First-principles data

Compound; Space group; Case; Functional; Work function φ [eV]
NiTe3; Pnnm; (103) surface, no spin; r2SCAN+rVV10; 4.89
ScRu2Sb; Fm-3m; (111) surface; r2SCAN+rVV10; 3.10
La3CoC4; C2/m; (001) surface, no spin; r2SCAN+rVV10; 2.41
Zr3InC2Bi; P2/m; (001) surface; r²SCAN; 4.35
NaMoAs2; P-6m2; (11-20) surface; r2SCAN+rVV10; 3.15
Zr2O3; P42/nmc; (203) surface; r²SCAN; 3.44
ordered WGe1.5Si0.5; P-4m2; (001) surface; r²SCAN; 4.65
D03 TaW3; -; (110) surface; r²SCAN; 4.78
CuAsTe; Pnma; (312) surface; r2SCAN+rVV10; 5.14
Zr2TiNi2; Pnnm; (100) surface, no spin; r²SCAN; 3.89
NaHf2Be3; R-3m; (0001) surface; r²SCAN; 2.39
Co2OsAl3; P-3m1; (10-10) surface; r²SCAN; 4.42
Ta2C; P63/mmc; (20-21) surface; r²SCAN; 4.68
Rh4Ga2Al3; I4/mmm; (103) surface; r²SCAN; 4.15
BaMg4Ga; Pmma; (001) surface; r²SCAN; 2.24
CaRh2ZnP; P4/nmm; (100) surface; r²SCAN; 3.83
TaSe; R-3m; (0001) surface; r2SCAN+rVV10; 4.96
HfAl2; Cmmm; (311) surface; r²SCAN; 4.36
Ba2Pt3; Cmce; (010) surface; r2SCAN+rVV10; 2.42
Hf2WC3; C2/m; (10-1) surface; r²SCAN; 3.40
SrCa2Ni3Ir3; P2; (001) surface, no spin; r²SCAN; 2.39
Er2RhSi3; C2221; (011) surface; r2SCAN+rVV10; 4.19
SmTc2Ge2; I4/mmm; (103) surface; r²SCAN; 4.19
Zr3ON; R-3; (0001) surface; r²SCAN; 4.15
AcRhSi3; C2/m; (111) surface; r²SCAN; 3.42
Ca2Pd6B; Fm-3m; (331) surface; r²SCAN; 3.86
HfAl2Si; I4/mmm; (112) surface; r²SCAN; 4.28
NiCuGe2; Pmma; (102) surface, no spin; r²SCAN; 4.59
NiPd5; Cmmm; (131) surface; r²SCAN; 4.99
LuZrCo2Si2; P21/m; (10-1) surface, no spin; PBEsol; 3.25
TiTaAl2; I4/mmm; (112) surface; r²SCAN; 4.53
Y2Pd; Pnma; (012) surface; r²SCAN; 3.12